First-principles data

Crystal	Space group	System	Functional	Density of states within about 0.4 eV of the Fermi level [states/eV per atom]
monoclinic Pt2SSe2Te	Pm, no. 6	-	rVV10	0.304
orthorhombic Ni4TiHf2Si4	Immm, no. 71	neutral Si-site vacancy (next to 2 Hf, 6 Ni and 1 Ti), periodic cell with 33 atoms	r2SCAN+rVV10	0.449